| formula | system | functional | remark | mean effective coordination number (ECoN) of Ta | average length of the bonds formed by tantalum [Å] | average q$_{Bader}$(Ta) [e] | mean number of cations bound to N | average length of the bonds formed by nitrogen [Å] | average q$_{Bader}$(N) [e] |
|---|---|---|---|---|---|---|---|---|---|
| unsupported 6-cation-layer HfO$_2$ ($\bar{1}$11) slab cleaved from the monoclinic P21/c phase | bare, doped with 1 Ta for Hf and 1 N for O per 44 Å² cell, dopants in the middle layers | r2SCAN+rVV10 | not checked against measurements | 6.2 | 2.051 | 2.88 | 4 | 2.150 | -1.64 |